HSE run on Mg4Sb2O (I4/mmm), on the lattice of Mg4Bi2O finished: theoretical lowest direct bandgap = 1.279 eV
GW (G0W0 from HSE06) run on In2Ga2AlSb5 (Imm2) finished: theoretical lowest direct bandgap = 0.998 eV
DD-PBE0 run on spinel CdAl2O4 (Fd-3m) finished: theoretical lowest direct bandgap = 5.633 eV
LC-ωPBE run on Fr2Tl2I3Br (Pm), +2% uniaxial strain along [001], other dimensions held finished: theoretical lowest direct bandgap = 8.447 eV
vdW-DF3-opt2 run on tungsten tin oxide WSnO4 (Pnna, #52), (001) biaxial strain, ε = +1.5% finished: theoretical lowest direct bandgap = 1.811 eV [lab value: unstrained WSnO4 (β, P213): band gap 2.7 eV (approximate)]
HSE run on AgInSe2 (P-4m2), on the lattice of AgGaSe2 finished: theoretical lowest direct bandgap = 0.940 eV [lab value: unstrained AgInSe2 (chalcopyrite, I-42d): band gap 1.2 eV (direct)]
HSE run on cadmium zinc selenide Cd3ZnSe4 (P-43m, #215) finished: theoretical lowest direct bandgap = 1.701 eV
r²SCAN run on TaNbV2O10 (Amm2) finished: theoretical lowest direct bandgap = 1.957 eV
DD-RSH-CAM run on Zn2SSe (I-42d, #122), (110) biaxial strain, ε = -0.5% finished: theoretical lowest direct bandgap = 3.346 eV
M06-SX run on GaSb-I, (001) in-plane biaxial strain of +2%, no out-of-plane cell relaxation finished: theoretical lowest direct bandgap = 0.621 eV, elastic strain energy = 7.835 meV atom⁻¹, avg. in-plane stress (+ = tension) = 2.351 GPa [lab value: unstrained GaSb (cubic, F-43m): band gap 0.72 eV (300 K)]
HSE run on CuSc3As2Te2 (P-4m2) finished: theoretical lowest direct bandgap = 1.662 eV
N12-SX run on Hf2PtNiGe2 (P-4m2) finished: theoretical lowest direct bandgap = 0.982 eV
HSE run on Th2As2Se (P-3m1, #164) finished: theoretical lowest direct bandgap = 0.802 eV
M06 run on In2AlP2As (P3m1, #156), (0001) biaxial strain, ε = -1.5% finished: theoretical lowest direct bandgap = 2.193 eV
r²SCAN run on zirconium sulfide ZrS2 (P63mc, #186) finished: theoretical lowest direct bandgap = 1.985 eV
optB88-vdW run on Rb4Sr4AsPBi2 (I4mm, #107) finished: theoretical lowest direct bandgap = 0.723 eV